Compound, Space group, Case, Functional, Remark, Result
clean Ge(001)-2×1, -, "reaction PH2C(CH3)3(g) → PHC(CH3)3* + H* (dissociative adsorption) at the two atoms of one dimer (bare Ge and bare Ge), 2.56 nm² cell", RPBE//r2SCAN+rVV10, not checked against measurements, adsorption energy before reaction (negative if bound) -0.39 eV; reaction energy (from the separated reactants to the product) -0.49 eV
zinc-blende GaAs, F-43m, "Ni on Ga's site, in its lowest form at each charge", HSE, -, "lowest principal value of the elastic dipole (positive if it expands the crystal) (charge -2, Fermi level at the valence band top) -3.7 eV; middle principal value of the elastic dipole (positive if it expands the crystal) (charge -2, Fermi level at the valence band top) -0.7 eV; highest principal value of the elastic dipole (positive if it expands the crystal) (charge -2, Fermi level at the valence band top) -0.7 eV"
alpha-quartz SiO2, P3221, "S on O's site next to interstitial O, charge +1, spin 1/2, about C1 symmetry, nucleus: O with 1 S at 1.57 Å and 1 Si at 1.69 Å, 1.57 Å from the atom with the most spin", HSE, -, principal ¹⁷O hyperfine value (smallest in size) 15.9 MHz; principal ¹⁷O hyperfine value (middle in size) 16.0 MHz; principal ¹⁷O hyperfine value (largest in size) -101 MHz; core-polarization part of the isotropic ¹⁷O hyperfine coupling 32.1 MHz
clean Mo(100) + 7.6 F/nm², -, "recoil ejection of MoF from the surface, outward-normal kick to the whole MoF group incl. shared ligands, 9 Mo-Mo, 1 Mo-F and 1 F-Mo bonds to the surface, Mo 1.52 Å below the highest atom, 0.79 nm² cell, 0 K", r²SCAN, this method missed its lab check on differences between elements' cohesive energies, frozen-atom removal energy (to take neutral MoF far away with every atom frozen) 7.80 eV
Al3Nb, No. 139, "substitutional indium on the aluminum site (In_Al), most favorable crystallographically distinct site", RPBE on r2SCAN geometries, not checked against measurements, solution energy (against bulk In and bulk Al) 1.08 eV
wurtzite AlN, -, "substitutional zinc on the aluminum site neighboring substitutional magnesium on the aluminum site (Zn_Al–Mg_Al), charge 0, spin 1, about Cs symmetry, nucleus: N with 2 Al at 1.88 Å, 1 Mg at 2.06 Å and 1 Zn at 2.06 Å, with the most spin", HSE, -, net p spin on the atom (in its PAW sphere) 0.440 electrons
cubic O3Y2, No. 206, "native oxygen interstitial neighboring a native oxygen interstitial (O_i–O_i), charge +1, spin 1/2, about C1 symmetry, nucleus: O with 1 O at 1.46 Å and 3 Y at 2.22 to 2.37 Å, part of the defect, 3.72 Å from the atom with the most spin", DD-PBE0 on HSE06 geometries, -, isotropic ¹⁷O hyperfine coupling a 0.17 MHz; axial ¹⁷O hyperfine coupling b (A∥ = a + 2b) -0.24 MHz; quadrupole coupling eQVzz/h of ¹⁷O -19.0 MHz; net spin on the atom (in its Voronoi cell) 0.000 electrons
"amorphous multicomponent oxide with In, Ga and Zn cations in a mole ratio of 1:2:1", -, "O atom (bonded to 2 Ga and 1 Zn; 3.72 Å from the defect) at an O vacancy with two H 2.2 and 4.7 Å away (charge +2; as one H on metal and a hydroxyl; the missing O was bonded to 2 In, 1 Ga and 1 Zn; the metals nearest to the vacant site are Zn at 2.0 Å, Ga at 2.1 Å, In at 2.5 Å, In at 2.9 Å and Ga at 3.2 Å)", r²SCAN, "not checked against measurements; a learned potential made the glass; without the cell's charged background, about 0.2 eV higher per unit of positive charge; with the core hole its sign may differ", initial-state O 1s binding-energy shift (relative to its element's mean in the defect-free film) 0.28 eV; initial-state O 1s binding-energy shift (relative to the same atom without the defect) -0.06 eV
Sn4 adsorbed on single-layer 1T-SnS2, -, before reaction with the surface, HSE06+D3(BJ)//r2SCAN+rVV10, the same calculation in r2SCAN+rVV10 missed its lab check; the program warned about an electronic state, energy of the heaped or upright form less the flat-lying form 0.59 eV
Al(CH3)F2* on Rh(100), -, -, detailed balance with unit sticking on rev-vdW-DF2, "this method missed its lab check on binding energies; some starts fell apart, so it may be short-lived", log10 of the desorption rate constant in s⁻¹ (200 °C) 4.0; log10 of the desorption rate constant in s⁻¹ (300 °C) 6.1; log10 of the desorption rate constant in s⁻¹ (400 °C) 7.5
amorphous oxide of Ga and Zn in the atomic ratio 1:2, -, "Zn atom (bonded to 4 O; 3.72 Å from the defect) at an O vacancy holding one H (charge +1; as H on metal; the missing O was bonded to 2 Ga and 1 Zn; nearest metals Ga at 2.1 Å, Zn at 2.3 Å, Ga at 2.4 Å, Ga at 3.0 Å and Zn at 3.2 Å)", LAK on r2SCAN geometries, such values missed their lab check; a learned potential made the glass; includes a lasting rearrangement of the glass, quadrupole coupling C_Q of ⁶⁷Zn 33.0 MHz
AlH2Cp adsorbed on Al/Cu-terminated θ-CuAl2(101), -, -, rev-vdW-DF2, -, zero-point energy change on adsorption 0.02 eV; net Bader charge on the adsorbate -0.27 e; work function change on adsorption (one adsorbate per 1.41 nm²) -0.32 eV; highest harmonic wavenumber of the adsorbate 3133 cm-1
monoclinic O2Zr, -, "substitutional vanadium on the zirconium site, total magnetic moment 1 μB for q = 0 and 2 μB for q = -1", HISS, the host also self-traps holes; such values missed their lab check, emission width at 0 K (hole capture at charge -1) 0.49 eV
third intermediate in the aqueous cleavage of the Si-Si bond of Si(OSiH3)2(SiH3)-SiH3 (a cluster model of silicon under its native oxide) by F⁻, -, "3 further explicit waters, etchant at 1 mol/L, associative path; at this point: with the bond broken and a new group on the center", B3LYP-D4/C-PCM, -, Si-Si distance (bond to the leaving group) 4.219 Å; Si-F distance (new bond) 1.730 Å; angle between the new bond and the bond to the leaving group 131 degrees
bilayer of α-In2Se3-type Al2Te3 (fourfold side down) with its upper layer shifted 7/12 of the cell's long diagonal from AbBcA AbBcA stacking, -, "sites lettered from the bottom, anions in capitals, AbBcA BcCaB is at 1/3", r2SCAN+rVV10, "not checked against measurements; rough, as the gap is nearly or fully closed", energy relative to AbBcA BcCaB stacking 13.11 meV per unit cell; interlayer spacing between the facing atomic planes 3.652 Å; electrostatic potential step (vacuum above minus below) -2514.7 mV
4H-CSi, -, "silver at an interstitial site (Ag_i), 4H polytype, charge 0, spin 1/2, about Cs symmetry, nucleus: C with 4 Si at 1.87 to 1.96 Å and 1 Ag at 2.30 Å, 1.96 Å from the atom with the most spin, mean of 2 alike", r2SCAN on HSE06 geometries, this charge is never the stable one, net spin on the atom (in its Voronoi cell) 0.039 electrons
α-Al2O3, -, "substitutional magnesium on the aluminum site neighboring substitutional fluorine on the oxygen site (Mg_Al–F_O), charge -1, spin 1/2, about C1 symmetry, nucleus: Al with 5 O at 1.83 to 2.00 Å, 2.69 Å from the atom with the most spin", PBEsol on HSE06 geometries, this charge is never the stable one, quadrupole coupling eQVzz/h of ²⁷Al -4.06 MHz; net spin on the atom (in its Voronoi cell) 0.085 electrons
β-Ga2O3, -, "substitutional zirconium on the gallium site neighboring substitutional lithium on the gallium site (Zr_Ga–Li_Ga), charge -1, on the Ga site with 6 O at 1.94 to 2.07 Å, atom: Li with 6 O at 1.95 to 2.36 Å, part of the defect", r²SCAN, -, Bader charge of Li (ground state) 0.87 e
first transition state in the aqueous cleavage of the Si-O bond of Si(OH)3-OH by F⁻, -, "4 further explicit waters, etchant at 1 mol/L, associative path; at this point: Si-F forms", ωB97M-V/SMD//B3LYP-D4, -, Si-O Wiberg bond order (bond to the leaving group) 0.71; intrinsic atomic orbital charge on the central Si 1.90 e; intrinsic atomic orbital charge on the leaving O -0.93 e; Si-F Wiberg bond order (forming bond) 0.24
amorphous InGaZnO4 generated with a cooling rate of 270 K/ps, -, "O atom (bonded to 2 Ga and 1 Zn; 2.33 Å from the defect) at an O vacancy (charge +2; the missing O was bonded to 1 In and 2 Ga; nearest metals Ga at 2.0 Å, In at 2.1 Å, In at 2.8 Å, Ga at 3.0 Å and Ga at 3.1 Å)", LAK on r2SCAN geometries, such values missed their lab check; a learned potential made the glass, quadrupole coupling C_Q of ¹⁷O 5.26 MHz
LaCl3(10-10), -, "reaction La(CH3COO)2* + Cl* + CH3COOH(g) → La(CH3COO)3* + HCl(g) at a top La atom (originally bonded to 8 Cl), 1.96 nm² surface cell", r2SCAN+rVV10, not checked against measurements, reaction energy of the ligand's uptake -0.12 eV
outward diffusion of H at the stepped Ru(10-15) surface, -, "the most weakly bound atom of an adsorbed layer of 9.9 H atoms/nm² (10 per cell), with the others left on the surface, from its most stable site 2.15 to 4.3 Å deep to that up to 2.15 Å deep", BEEF-vdW on rescaled rev-vdW-DF2 geometries, not checked against measurements, overall barrier (without zero-point energy) 0.67 eV
adsorbed H atom on δ-phase Ni2Si(100) (setting b < a < c) with Ni termination and a precoverage of 13.4 Si per nm², -, surface cell area 1.05 nm², r2SCAN+rVV10//rev-vdW-DF2, the same calculation in rev-vdW-DF2 missed its lab check on clean surfaces; the surface itself rearranges, formation energy (against H2(g)) -0.96 eV; change in adsorption energy from the clean surface (positive if weaker) -0.62 eV
amorphous HfSiO4, -, "reaction Si-O + CH3OH → Si-OCH3 + H-O of one molecule with one Si-O bond, at one 1.59 Å bond picked for a low product, with the attacked Si bonded to 4 O, and the leaving O to 1 Si and 1 Hf at an angle of 103° to the bond", r2SCAN+rVV10, this method missed its lab check on reaction energies; a learned potential made the glass; other bonds change too; the search is unsure in glasses with a metal, "free energy of reaction (each gas at 1 bar, 25 °C) -0.42 eV; free energy of reaction (each gas at 1 bar, 400 °C) 0.28 eV; free energy of reaction (each gas at 1 bar, 900 °C) 1.16 eV"
reaction Ni(iPr-dad)2(g) → Ni(s) + 2 CH3CHCH2(g) + 2 CH3CN(g) + 2 C2H4(g) + 2 HCN(g) + 2 H2(g), -, "iPr-dad: 1,4-diisopropyl-1,4-diazabutadiene", ωB97M(2) with measured sublimation enthalpies, the same calculation in ωB97M-V missed its lab check, reaction enthalpy at 298 K 6.03 eV
a-Si3N4 with 4.3 NH2/nm² and 4.3 NH/nm², -, "etch step (*N)Si(OH)3 + H2O(g) + H2O(g) → *NH + H2O(g) + Si(OH)4(g) (H2O breaking the last Si-N back bond, with a second H2O as the proton's relay; once the site has reacted with 2 H2O), reaction site: Si, initial bonds to O: 1.62, 1.64 and 1.64 Å, to N: 1.75 Å, bond broken: 1.75 Å, cell area: 1.16 nm²", rev-vdW-DF2//r2SCAN+rVV10, "r2SCAN+rVV10 missed its lab check on barriers; a higher saddle may lie on the way; a lower path may exist; its edge-sharing tetrahedra may be unusually reactive; one patch of a glass that a learned potential made; one site of one small amorphous model; the surface is metastable, as it has a lower form", activation barrier (from the adsorbed state) 2.18 eV; transition-state energy (relative to the separated reactants) 0.96 eV; reverse barrier (from the adsorbed products) 2.54 eV
Int-2 in the breaking of the silicon–nitrogen bond of Si(NHSiH3)(NH2)2–NHSiH3 (cluster model for silicon nitride) by aqueous H3PO4 with H3O⁺, -, "3 further explicit waters, etchant at 1 mol/L, its parts already together, associative path; at this point: adduct", ωB97M-V/SMD//B3LYP-D4, -, Si-N Wiberg bond order (bond to the leaving group) 0.57; intrinsic atomic orbital charge on the central Si 1.75 e; intrinsic atomic orbital charge on the leaving N -0.97 e; Si-O Wiberg bond order (new bond) 0.69
clean W(110), -, "one impact of a neutral 50 eV Ar atom, incident angle 30° (0° = normal), undeflected path 1.73 Å from one W and 0.96 Å from a second, both in the topmost layer, sample at 0 K, frame with the highest force on the projectile", r2SCAN molecular dynamics, "one trajectory, not a mean", "force on the projectile 85.5 eV/Å; distance from the projectile to the nearest W atom 1.44 Å; depth of the projectile (below the host's highest atom, negative above it) -0.73 Å; kinetic energy of the projectile 12.52 eV"
N on O's site in amorphous In-Zn oxide (In:Zn = 5:1), -, "at an O site originally bonded to In at 2.04 Å, In at 2.07 Å, In at 2.11 Å", HSE06 (relaxed in HSE06), "a learned potential made the glass; not checked against measurements, and a related check on crystals missed; one site in one model; includes a lasting rearrangement of the glass", effective correlation energy U -0.02 eV
V_O+NH defect near the interface of orthorhombic-phase Hf0.5Zr0.5O2(100) on amorphous SiO2, -, "0.3 Å from interface 1, on the orthorhombic Hf0.5Zr0.5O2 side", r²SCAN, one site in one model; not checked against measurements, "passivation reaction energy (negative if exothermic) exchanging atoms with N2 molecules and H2 molecules (Fermi level at mid-gap of orthorhombic Hf0.5Zr0.5O2) -1.28 eV; passivation reaction energy (negative if exothermic) from NH3, releasing H2 (Fermi level at mid-gap of orthorhombic Hf0.5Zr0.5O2) -0.29 eV"
monoclinic HfO2, No. 14, "nickel at an interstitial site (Ni_i), total magnetic moment 1 μB for q = +1 and 0 μB for q = 0", HSE, a lower electronic state was found; one vibration describes it poorly; the host also self-traps holes; such values missed their lab check, emission width at 0 K (hole capture at charge 0) 0.38 eV
clean InP(110), -, "band of the antisymmetric deformation of CH3 bonded to N (3 modes per cell) at the reacting site after the step SiMe3(NMe2) → SiMe3* + NMe2*, cell area 1.5 nm²", GGA-PBEsol, the product may have lower forms, harmonic wavenumber (intensity-weighted mean) 1419 cm-1